With ωB97M-V/SMD//B3LYP-D4, we obtain for the first transition state of Hf-O bond breaking in the wet etching of HfO2 by aqueous HF2⁻ (cluster model Hf(OH)3-OHf(OH)3) (3 further explicit waters, etchant at 1 mol/L, a path on which the metal first binds the new group; at this point: Hf-F forms and H transfer) a Hf-O Wiberg bond order (bond to the leaving group) of 0.43, an intrinsic atomic orbital charge on the central Hf of 1.78 e, an intrinsic atomic orbital charge on the leaving O of -0.82 e and a Hf-F Wiberg bond order (forming bond) of 0.07.
Calculations on the third transition state in the aqueous cleavage of the Hf-O bond of Hf(OH)3-OZr(OH)3 (a cluster model of doped or mixed HfO2) by H2O2 (keeping its O-O bond) (3 further explicit waters, etchant at 1 mol/L, a path on which the metal first binds the new group; at this point: H transfer) with ωB97M-V/SMD//B3LYP-D4 yield a Hf-O Wiberg bond order (bond to the leaving group) of 0.47, an intrinsic atomic orbital charge on the central Hf of 1.68 e and an intrinsic atomic orbital charge on the leaving O of -0.83 e.
With ωB97M-V/SMD//B3LYP-D4, we obtain for INT3 of Hf-O bond cleavage in the Hf(OH)3-OHf(OH)3 cluster model of HfO2 by H3PO4 in aqueous solution (2 further explicit waters, etchant at 1 mol/L, a path on which the metal first binds the new group; at this point: with the bond whole and a new group other than water on the metal) a Hf-O Wiberg bond order (bond to the leaving group) of 0.41, an intrinsic atomic orbital charge on the central Hf of 1.74 e and an intrinsic atomic orbital charge on the leaving O of -0.80 e.
With ωB97M-V/SMD//B3LYP-D4, we obtain for the first transition state of Hf-O bond breaking in the wet etching of HfO2 by aqueous HF2⁻ (cluster model Hf(OH)F2-OHf(OH)3) (3 further explicit waters, etchant at 1 mol/L, a path on which the metal first binds the new group; at this point: Hf-F forms and H transfer) a Hf-O Wiberg bond order (bond to the leaving group) of 0.47, an intrinsic atomic orbital charge on the central Hf of 1.86 e, an intrinsic atomic orbital charge on the leaving O of -0.82 e and a Hf-F Wiberg bond order (forming bond) of 0.06.
Calculations on the intermediate in the aqueous cleavage of the Hf-O bond of HfF3-OSi(OH)3 (a cluster model of a silicate of Hf) by HF with H3O⁺ (3 further explicit waters, etchant at 1 mol/L, its parts already together, a path on which the metal first binds the new group; at this point: with the bond whole and a new group other than water on the metal) with ωB97M-V/SMD//B3LYP-D4 yield a Hf-O Wiberg bond order (bond to the leaving group) of 0.31, an intrinsic atomic orbital charge on the central Hf of 1.93 e and an intrinsic atomic orbital charge on the leaving O of -0.85 e.
With ωB97M-V/SMD//B3LYP-D4, we obtain for the third transition state in the aqueous cleavage of the Hf-O bond of Hf(OH)3-OTi(OH)3 (a cluster model of doped or mixed HfO2) by HF2⁻ (3 further explicit waters, etchant at 1 mol/L, a path on which the metal first binds the new group; at this point: 2 H transfers) a Hf-O Wiberg bond order (bond to the leaving group) of 0.57, an intrinsic atomic orbital charge on the central Hf of 1.77 e and an intrinsic atomic orbital charge on the leaving O of -0.84 e.